Calculated properties

Calculations on the reaction SnHCl3(g) → SnHCl2(g) + Cl(g) with B2GP-PLYP-D3(BJ)//ωB97X-D3(BJ) (remark: not checked against measurements) yield a BDE at 0 K of 3.69 eV.
With r²SCAN-D4//ωB97X-D3(BJ), we obtain for the gas-phase dissociation SnMe3(NCO) → SnMe2(NCO) + CH3 (remark: not checked against measurements) a BDE at 0 K of 2.65 eV.
Calculations on SiH3OO(g) dissociating to O2(g) and SiH3(g) (parent molecule: silylperoxyl radical) with B2GP-PLYP-D3(BJ)//ωB97X-D3(BJ) (remark: not checked against measurements) yield a BDE at 0 K of 1.97 eV.
With PBE0-D3(BJ)//ωB97X-D3(BJ), we obtain for the reaction SnH2I2(g) → SnH2I(g) + I(g) (remark: not checked against measurements) a BDE at 0 K of 2.65 eV.
With B2GP-PLYP-D3(BJ)//ωB97X-D3(BJ), we obtain for the gas-phase dissociation Ir(CO)(PMe3) → Ir(PMe3) + CO (remark: not checked against measurements) a BDE at 0 K of 2.41 eV.
With ωB97M-V//ωB97X-D3(BJ), we obtain for the gas-phase dissociation Mo(acac) → Mo + acac (acac: acetylacetonato) (remark: not checked against measurements; a ground state's spin is unsure) a BDE at 0 K of 3.13 eV.
Calculations on the reaction VH2(g) → VH(g) + H(g) with r²SCAN-D4//ωB97X-D3(BJ) (remark: not checked against measurements) yield a BDE at 0 K of 2.40 eV.
Calculations on the gas-phase dissociation GaMe3(OH2) → GaMe3 + H2O with B2GP-PLYP-D3(BJ)//ωB97X-D3(BJ) (remark: not checked against measurements) yield a BDE at 0 K of 0.38 eV.
Calculations on the reaction GeH2(OH)2(g) → GeH(OH)2(g) + H(g) with r²SCAN-D4//ωB97X-D3(BJ) (remark: not checked against measurements) yield a BDE at 0 K of 3.33 eV.
With B2GP-PLYP-D3(BJ)//ωB97X-D3(BJ), we obtain for the gas-phase dissociation AlMe3(OH2) → AlMe3 + H2O (remark: not checked against measurements) a BDE at 0 K of 0.64 eV.
With ωB97M-V//ωB97X-D3(BJ), we obtain for the gas-phase dissociation MgCp2 → MgCp + Cp (remark: not checked against measurements) a BDE at 0 K of 3.53 eV.
With ωB97M-V//ωB97X-D3(BJ), we obtain for the gas-phase dissociation Zr(SiH3)(OMe)3 → Zr(SiH3)(OMe)2 + OCH3 (remark: not checked against measurements) a BDE at 0 K of 5.10 eV.
With PBE0-D3(BJ)//ωB97X-D3(BJ), we obtain for the reaction PFCl2(g) → PFCl(g) + Cl(g) (remark: not checked against measurements) a BDE at 0 K of 3.44 eV.
With ωB97M-V//ωB97X-D3(BJ), we obtain for the Y–O bond in gas-phase YO (remark: not checked against measurements; an atom's spin-orbit lowering may be too small) a BDE at 0 K of 6.92 eV.
With ωB97M-V//ωB97X-D3(BJ), we obtain for the gas-phase dissociation C2F5Cl → C2F5 + Cl (parent molecule: chloropentafluoroethane) (remark: not checked against measurements) a BDE at 0 K of 3.66 eV.
With B2GP-PLYP-D3(BJ)//ωB97X-D3(BJ), we obtain for the reaction LaI3(g) → LaI2(g) + I(g) (remark: not checked against measurements) a BDE at 0 K of 3.86 eV.
Calculations on the gas-phase dissociation AlCl(NHtBu) → AlCl + NHtBu with r²SCAN-D4//ωB97X-D3(BJ) (remark: not checked against measurements) yield a BDE at 0 K of 2.38 eV.
With r²SCAN-D4//ωB97X-D3(BJ), we obtain for the gas-phase dissociation Nb(NtBu)(OH)3 → Nb(OH)3 + NtBu (remark: not checked against measurements; a ground state's spin is unsure) a BDE at 0 K of 5.86 eV.
Calculations on the gas-phase dissociation Al(MeCp)Me → Al(MeCp) + CH3 with r²SCAN-D4//ωB97X-D3(BJ) (remark: not checked against measurements) yield a BDE at 0 K of 1.14 eV.
With r²SCAN-D4//ωB97X-D3(BJ), we obtain for RhI(CO)3(g) dissociating to RhI(CO)2(g) and CO(g) (remark: not checked against measurements) a BDE at 0 K of 1.54 eV.
Calculations on the reaction PtF2(g) → PtF(g) + F(g) with CCSD(T)//ωB97X-D3(BJ) (remark: not checked against measurements) yield a BDE at 0 K of 4.59 eV.
With ωB97M-V//ωB97X-D3(BJ), we obtain for the gas-phase dissociation GaCl(NH2) → Ga(NH2) + Cl (remark: not checked against measurements) a BDE at 0 K of 2.38 eV.
Calculations on the gas-phase dissociation CoCp → Co + Cp with ωB97M-V//ωB97X-D3(BJ) (remark: not checked against measurements; unsure, as CCSD(T) disagrees) yield a BDE at 0 K of 3.07 eV.
With CCSD(T)//ωB97X-D3(BJ), we obtain for the reaction Pt(OH)(g) → Pt(g) + OH(g) (remark: not checked against measurements; a ground state's spin is unsure) a BDE at 0 K of 3.07 eV.
Calculations on the gas-phase dissociation HfH(NMe2)3 → HfH(NMe2)2 + NMe2 with r²SCAN-D4//ωB97X-D3(BJ) (remark: not checked against measurements) yield a BDE at 0 K of 4.03 eV.
With B2GP-PLYP-D3(BJ)//ωB97X-D3(BJ), we obtain for the reaction BaI2(g) → BaI(g) + I(g) (remark: not checked against measurements) a BDE at 0 K of 3.65 eV.
Calculations on the gas-phase dissociation Ni(CO)2(py) → Ni(CO)2 + pyridine (py: pyridine) with r²SCAN-D4//ωB97X-D3(BJ) (remark: not checked against measurements) yield a BDE at 0 K of 1.31 eV.
Calculations on the gas-phase dissociation Zr(tBu)Cl3 → Zr(tBu)Cl2 + Cl with r²SCAN-D4//ωB97X-D3(BJ) (remark: not checked against measurements) yield a BDE at 0 K of 5.06 eV.
Calculations on the gas-phase dissociation Ga(CF3)2 → Ga(CF3) + CF3 with PBE0-D3(BJ)//ωB97X-D3(BJ) (remark: not checked against measurements) yield a BDE at 0 K of 1.12 eV.
With B2GP-PLYP-D3(BJ)//ωB97X-D3(BJ), we obtain for the gas-phase dissociation TiCl(NMe2)2 → Ti(NMe2)2 + Cl (remark: not checked against measurements) a BDE at 0 K of 5.17 eV.
With r²SCAN-D4//ωB97X-D3(BJ), we obtain for the gas-phase dissociation Si(nBu)Cl3 → Si(nBu)Cl2 + Cl (remark: not checked against measurements) a BDE at 0 K of 4.68 eV.
Calculations on the gas-phase dissociation CoCp(CO)(PH3) → CoCp(PH3) + CO with PBE0-D3(BJ)//ωB97X-D3(BJ) (remark: not checked against measurements) yield a BDE at 0 K of 1.32 eV.